First-principles data

Ga vacancy near the HfO₂/GaN(0001) interface, 1.6 Å into the GaN from interface 2, the N face, (000-1), of GaN against HfO2, at a site bonded to 4 N
functional: hybrid DFT (HSE06)
remark: one site in one model; includes a wider rearrangement of the stack; not converged with the cell's size; this method missed its lab check
vertical level above valence band of GaN (charge 0 to -1): 3.61 eV
relaxation energy after the vertical transition (charge 0 to -1): 1.25 eV
vertical level above valence band of GaN (charge -1 to 0): 1.00 eV
relaxation energy after the vertical transition (charge -1 to 0): 1.36 eV
mass-weighted displacement ΔQ between the charge states (0/-1): 6.8 amu^½ Å

theta-Al2O3 [C2/m], vacancy of Al next to interstitial H, charge 0, C1 symmetry
functional: DFT (r2SCAN)
bond length H-O (at the defect): 0.966 Å
distance H···O (to the nearest acceptor that the defect's H faces): 2.123 Å
net spin moment: 2 μB